{"formula": "Y2Au3Al4Sn", "sg": "P-4m2", "xc": "r²SCAN", "average Bader charge of Y [e]": 1.72, "average Bader charge of Au [e]": -2.89, "average Bader charge of Al [e]": 1.55, "average Bader charge of Sn [e]": -1.00}